First-principles data

ωB97M-V/SMD//B3LYP-D4 gives the 1st intermediate of aq. Ge-O cleavage by H3PO4 (GeCl3-OGeH3, cluster model for GeO2) (3 further explicit waters, etchant at 1 mol/L, associative path; at this point: adduct) a Wiberg bond order between the central Ge and the leaving O of 0.75, a q_IAO(central Ge) of 1.27 e and a leaving O atom charge (IAO) of -0.90 e. transition-state theory on optB88-vdW//r2SCAN+rVV10 predicts that the reaction benzotriazole → C6H4N3* + H* (by C-H scission) on bare Ru(0001) (1.01 nm² cell, gas at 10 Pa) (remark: r2SCAN+rVV10 missed its lab check on sticking probabilities; assumes that the H is carried off; with estimated vibrations) has a log₁₀ of the net reaction rate per surface site (s⁻¹) at 150 °C, side reactions ignored of 3.8, a log₁₀ of the net reaction rate per surface site (s⁻¹) at 250 °C, side reactions ignored of 4.3, a log₁₀ of the net reaction rate per surface site (s⁻¹) at 350 °C, side reactions ignored of 4.3 and a log₁₀ of the net reaction rate per surface site (s⁻¹) at 450 °C, side reactions ignored of 4.3.